Compound  System  Method  Remark  Energy of the initial state relative to the neutral site alone and a free H atom [eV]
intact Si–O bond near the amorphous HfO2/amorphous SiO2 interface  1.3 Å into the amorphous SiO2 from interface 1, total charge 0, reaction: Si-O + a free H atom → Si• + H-O  r2SCAN  one path at one site in one model; the bonds that change differ from those named; an end point may not be fully relaxed; not checked against measurements  -0.04